formula & symmetry & method & result \\
\hline
Al1 As2 Ga3 P2 & Fmm2 & DFT (r2SCAN) & static dielectric constant 11.6 \\
Ge1 Zr1 & Pnma & DFT (r2SCAN) & formation energy -0.88 eV per atom \\